First-principles data

crystal	system	functional	remark	algebraically smallest eigenvalue of Pij, the elastic dipole tensor, in the -2 charge state with EF at the valence-band edge (positive if the crystal expands) [eV]	P2 (principal elastic dipole components ordered P1 ≤ P2 ≤ P3, positive = expansive), q = -2, EF = E_VBM [eV]	largest principal value of the elastic dipole tensor in charge state -2 with the Fermi level at the VBM (positive for lattice expansion) [eV]
monoclinic zirconium dioxide	(Al_Zr + La_Zr) complex, lowest-energy configuration for each charge state	r2SCAN	not checked against measurements	-0.2	8.7	23.1